Simulation summary

r²SCAN+rVV10 predicts that La2SrGeN (P4/mmm, no. 123) has a mean interband ε2 from 800 to 2500 nm of 11.
r²SCAN+rVV10 gives lanthanum monoxide (I-43m, no. 217) an elastic constant (C11) of 95.5 GPa, an elastic constant (C12) of 68.5 GPa and an elastic constant (C44) of 36.4 GPa.
r²SCAN gives In2SrBa2O6 (I4/mmm, no. 139) a distance to the next valence band of 0.06 eV.
r²SCAN + spin-orbit coupling gives strontium hydroxide bromide (C2/m, no. 12) a valence spin splitting of 0.00 meV, a valence spin splitting coefficient α of 0.00 eV Å, a conduction spin splitting of 0.00 meV and a conduction spin splitting coefficient α of 0.00 eV Å.
r²SCAN+rVV10 gives InLiKCl3 (P2_1/m, no. 11) an electron effective mass of 1.40 m_e.
r²SCAN gives Y2MgRu2 (C2/c) a mean Bader basin volume (Y) of 16.9 Å³, a mean Bader basin volume (Mg) of 7.8 Å³ and a mean Bader basin volume (Ru) of 32.4 Å³.
r²SCAN gives GaIr2Mn4Si (P-4m2, no. 115) a log moment slope with log volume of 0.97 and a hydrostatic bulk modulus of 164 GPa.
r²SCAN+rVV10 predicts that tin(IV) sulfide (R-3m, no. 166) has a mean Bader basin volume (Sn) of 14.4 Å³ and a mean Bader basin volume (S) of 27.4 Å³.
r²SCAN+rVV10 predicts that BaTeSe3 (P21/c) has a states at the Fermi level per eV per atom of its element (Ba 5d) of 0.035, a states at the Fermi level per eV per atom of its element (Te 5s) of 0.011, a states at the Fermi level per eV per atom of its element (Te 5p) of 0.33 and a states at the Fermi level per eV per atom of its element (Se 4p) of 0.14.
r²SCAN+rVV10 predicts that PuLaLi2Se4 (P2/m, no. 10) has a nearest neighbours (Li–Se) of 2.85 Å, a nearest neighbours (Pu–Se) of 2.93 Å and a nearest neighbours (La–Se) of 2.98 Å.
r²SCAN predicts that AcCe5N6 (C2/m, no. 12) has an electrons per atom (filled shells, Ce 5d) of 1.6, a band centre from the Fermi level (filled shells, Ce 5d) of -2.75 eV, an electrons per atom (filled shells, Ce 4f) of 1.0, a band centre from the Fermi level (filled shells, Ce 4f) of -0.92 eV, an electrons per atom (filled shells, Ac 6d) of 1.4 and a band centre from the Fermi level (filled shells, Ac 6d) of -2.44 eV.
r²SCAN+U predicts that NbSnTiO6 (P-31c, no. 163) has a volume of 11.5 Å³/atom.
r²SCAN predicts that ThNiCd (Cmcm) has a permittivity at 633 nm (ε1) of -4.1 and a permittivity at 633 nm (ε2) of 25.
r²SCAN+rVV10 shifted to the HSE06 gap gives Rb2CsBAs2 (C2/c, no. 15) a refractive index at 589 nm (at 51° from c) of 2.12, a refractive index at 589 nm (along b) of 2.12 and a refractive index at 589 nm (at 30° from a) of 3.17.
r²SCAN gives Al5Ti3 (Pmmm, no. 47) a volume of 15.8 Å³/atom.
r²SCAN gives Al4Co5Fe (P4/mmm, no. 123) a states at the Fermi level per eV per atom of its element (Fe 3d) of 0.073, a states at the Fermi level per eV per atom of its element (Co 3d) of 0.27 and a states at the Fermi level per eV per atom of its element (Al 3p) of 0.10.